Relaxed structures from a DFT study of an O vacancy holding one H in amorphous SnO2

They can include metastable forms and reference structures, such as a clean host or a free molecule. Learned potentials proposed many of the starting structures, and made any amorphous part.

A periodic cell (HO103Sn52, charge +1), relaxed in HSE06:
156
Lattice="12.6216 0 0 0 12.6216 0 0 0 12.6216" pbc="T T T"
O 3.32 2.108 0.175
O 11.122 3.753 0.155
O 8.771 11.639 0.436
Sn 11.731 5.681 0.5
O 12.412 7.57 0.532
O 1.049 5.096 0.758
O 9.352 8.516 0.832
Sn 5.263 6.593 1.031
Sn 11.924 2.178 1.139
O 11.297 10.55 1.059
O 5.411 2.539 1.215
O 2.967 11.613 1.203
O 7.743 1.252 1.389
O 7.228 7.25 1.481
Sn 4.826 10.559 1.55
O 10.827 0.697 1.577
Sn 0.193 9.377 1.596
O 1.145 2.226 1.768
O 8.997 3.872 1.849
O 6.865 10.296 1.786
Sn 3.937 1.377 1.924
Sn 7.137 3.223 1.887
O 4.711 8.475 1.852
O 5.453 12.48 1.929
O 6.05 5.009 2.068
O 11.171 5.854 2.425
Sn 8.102 8.792 2.434
O 2.033 9.383 2.424
Sn 7.5 12.127 2.367
O 0.395 11.329 2.504
O 3.864 6.15 2.565
O 3.444 3.254 2.933
Sn 11.029 11.861 2.866
O 9.51 10.129 3.002
O 11.765 3.273 3.082
Sn 1.449 3.606 3.081
Sn 3.218 7.962 3.118
O 11.901 8.373 3.085
Sn 2.235 11.425 3.242
O 2.916 0.652 3.422
Sn 10.018 4.57 3.439
O 1.312 5.461 3.448
O 4.174 10.57 3.502
Sn 4.827 4.581 3.594
O 9.105 12.537 3.572
O 9.153 7.589 3.794
O 6.433 3.15 3.864
O 6.699 8.418 3.853
Sn 12.509 6.655 4.009
O 1.616 7.722 4.406
Sn 10.46 9.049 4.42
O 6.882 11.29 4.395
O 11.829 0.578 4.474
O 8.345 5.04 4.492
O 9.723 2.932 4.644
O 11.504 10.727 4.599
Sn 5.542 9.759 4.832
O 4.039 8.358 4.855
Sn 11.644 2.451 4.989
O 5.92 5.787 4.963
Sn 7.624 6.893 4.97
O 0.999 3.137 5.082
O 11.255 5.358 5.066
O 1.602 11.623 5.225
O 3.708 4.584 5.312
Sn 7.816 3.171 5.458
Sn 8.457 12.088 5.459
O 11.686 7.858 5.578
O 7.634 1.274 5.705
O 9.147 9.928 5.735
O 4.545 12.582 5.917
Sn 12.176 11.867 6.073
Sn 2.475 7.637 6.196
O 6.916 8.297 6.316
Sn 2.666 0.234 6.448
O 8.988 7.009 6.512
Sn 2.135 4.099 6.554
O 1.414 5.981 6.564
O 10.176 12.441 6.568
Sn 5.035 5.319 6.705
O 0.672 0.783 6.83
Sn 10.879 6.53 6.817
O 5.186 10.014 6.814
O 3.032 2.175 7.049
O 11.321 2.688 6.962
O 4.207 7.078 6.97
O 6.083 3.541 7.054
O 8.636 4.181 7.161
O 2.167 9.22 7.162
O 7.58 11.791 7.313
Sn 8.727 8.94 7.389
Sn 5.565 11.922 7.436
O 12.46 10.813 7.839
O 6.494 6.114 7.912
Sn 5.634 8.207 7.875
O 3.661 4.514 7.962
O 10.496 8.171 8.108
O 2.895 11.811 8.111
O 1.036 3.747 8.21
Sn 0.043 1.972 8.302
O 11.265 5.283 8.269
Sn 4.497 2.755 8.43
Sn 10.061 3.463 8.445
O 8.865 1.889 8.525
O 9.56 10.522 8.54
Sn 9.312 12.602 8.459
O 5.349 0.967 8.611
Sn 7.256 4.441 8.647
Sn 1.768 10.28 8.733
O 7.285 9.037 8.77
O 11.272 0.574 9.016
Sn 11.251 9.717 9.214
O 5.511 11.172 9.313
O 4.627 7.585 9.388
O 0.421 8.788 9.397
O 1.14 1.169 9.715
O 11.616 3.173 9.714
O 5.802 3.778 9.764
Sn 0.212 4.844 9.761
O 8.842 4.368 9.898
O 8.241 12.176 10.149
O 3.876 2.325 10.322
O 2.954 9.623 10.28
Sn 7.148 10.446 10.319
Sn 5.069 0.161 10.504
O 1.575 6.439 10.482
O 0.984 11.259 10.495
Sn 12.224 0.029 10.674
O 10.822 11.282 10.818
H 5.994 9.233 10.902
O 1.592 3.842 10.983
O 11.027 8.788 11.043
O 11.824 5.986 11.085
Sn 4.415 8.382 11.1
Sn 0.246 7.924 11.205
O 3.24 12.571 11.192
O 6.281 1.545 11.296
Sn 2.124 1.873 11.289
O 8.408 9.2 11.256
O 9.331 1.946 11.679
Sn 5.287 3.187 11.823
O 6.156 7.066 11.843
O 6.339 11.723 11.757
Sn 2.488 10.835 11.891
Sn 7.961 0.553 12.017
Sn 9.116 3.875 11.993
Sn 2.445 5.418 12.032
O 0.251 1.211 12.133
O 4.308 4.812 12.342
O 9.414 5.851 12.314
Sn 8.128 7.383 12.307
O 4.292 9.993 12.343
Sn 9.955 10.123 12.309
O 3.485 7.172 12.431
O 1.151 9.44 12.412
O 7.17 3.866 12.471
